First-principles data

At the PBEsol level, the point defect Ge_Si (next to 2 Mo, 5 Si and 3 W) in ordered W0.5Mo0.5Si2 (space group No. 11) (1/16 substitution) shows a density of states N(E) averaged over approximately E_F ± 0.4 eV of 0.127 states/eV per atom.
According to r2SCAN, a sheet of VOCl has a density of states N(E) averaged over approximately E_F ± 0.4 eV of 0.304 states/eV per atom, a spin polarization P close to the Fermi level of 100 % and a largest single-site spin moment (m_max) of 1.856 Bohr magnetons.
At the PBEsol level, IrCoNiAl3 (space group No. 99) shows a density of states N(E) averaged over approximately E_F ± 0.4 eV of 0.407 states/eV per atom, a spin polarization P close to the Fermi level of 8.95 % and a largest single-site spin moment (m_max) of 0.464 Bohr magnetons.
At the BLYP level, Ba substituting for La in LaBC (space group I4mm) (1 in 8) shows a density of states N(E) averaged over approximately E_F ± 0.4 eV of 0.406 states/eV per atom.
According to r2SCAN, the point defect Se_N (next to 2 Nb and 4 Ti) in Ti5NbC3N3 (space group No. 8) (doped with 16.7% selenium) has a density of states N(E) averaged over approximately E_F ± 0.4 eV of 0.325 states/eV per atom.
At the vdW-DF-C09 level, the neutral point defect Cu_Li in LiCu2P2 (space group No. 139) (calculated in a cell of 25 atoms) shows a density of states N(E) averaged over approximately E_F ± 0.4 eV of 0.194 states/eV per atom.
According to PBE, GeSi9C2 (space group P3m1) has a density of states N(E) averaged over approximately E_F ± 0.4 eV of 0.092 states/eV per atom.
At the PBE level, the point defect Cu_Ni in CoNiSi4 (space group No. 166) (1/4 substitution) shows a density of states N(E) averaged over approximately E_F ± 0.4 eV of 0.195 states/eV per atom.
According to r2SCAN, the point defect Sn_Al (next to 10 Al and 2 Mo) in MoAl5 (space group No. 15) (1/30 substitution) has a density of states N(E) averaged over approximately E_F ± 0.4 eV of 0.269 states/eV per atom.
At the r2SCAN level, orthorhombic ruthenium diboride shows a density of states N(E) averaged over approximately E_F ± 0.4 eV of 0.228 states/eV per atom.
According to r2SCAN, Y substituting for Ta in a sheet of TaSnS4 (1 in 6) has a density of states N(E) averaged over approximately E_F ± 0.4 eV of 0.254 states/eV per atom.
According to PBEsol, the point defect Ga_Si in LaRu3Si2 (space group No. 191) (doped with 25% gallium) has a density of states N(E) averaged over approximately E_F ± 0.4 eV of 0.886 states/eV per atom.
According to PBEsol, the point defect In_Ge in Ni2Ge (dinickel germanide) (space group No. 194) (1/12 substitution) has a density of states N(E) averaged over approximately E_F ± 0.4 eV of 0.568 states/eV per atom.
According to r2SCAN, Ni2CuAl (space group No. 25) has a density of states N(E) averaged over approximately E_F ± 0.4 eV of 0.590 states/eV per atom.
At the r2SCAN level, B2 AlIr (space group No. 221) (remark: doubtful) shows a density of states N(E) averaged over approximately E_F ± 0.4 eV of 0.234 states/eV per atom.
At the LDA level, tetragonal zirconium trialuminide shows a density of states N(E) averaged over approximately E_F ± 0.4 eV of 0.273 states/eV per atom.